Simulation summary

We ran PBEsol on the (001) face of ZrPtSi2 (Cmcm) (5.9 Å thin film) and found that its specific surface energy is 1.76 J/m^2.

When the (110) surface of Ba3Mg2 (P4/mmm) (6.0 Å film) is calculated with HSE06 (remark: doubtful: it includes the strain energy of another functional's geometry), the specific surface energy is 0.36 J/m^2.

When the (11-20) face of BaGaAl (P-6m2) (8.9 Å thin film) is calculated with r²SCAN+D3(BJ)-ATM, the specific surface energy is 0.97 J/m^2.

We ran HISS on the (10-10) surface of Mg3La3Au2In (P-62m) (19.6 Å film) (remark: doubtful: it includes the strain energy of another functional's geometry) and found that its specific surface energy is 1.05 J/m^2.